Compound & Symmetry & System & Theory & Remark & Result \\
\hline
hexagonal Hf$_3$Ti$_3$Ge$_2$Si & No. 189 & (10$\bar{1}$0) surface, 6.0 Å film & HSE & - & density of states within about 0.2 eV of the Fermi level 0.821 states/eV per atom \\
cubic Ba$_2$EuReO$_6$ & No. 225 & - & r²SCAN & not the ground state & density of states within about 0.2 eV of the Fermi level 0.551 states/eV per atom; spin polarisation near the Fermi level 96.66 %; largest spin moment on one atom 6.204 μB \\
trigonal CaAu$_2$AgZn$_2$ & No. 164 & - & SG4 & - & density of states within about 0.2 eV of the Fermi level 0.359 states/eV per atom \\
hexagonal Nb$_4$B$_2$SnAs & No. 187 & (11$\bar{2}$0) surface, 6.6 Å film & GGA-PBEsol & - & density of states within about 0.2 eV of the Fermi level 0.603 states/eV per atom \\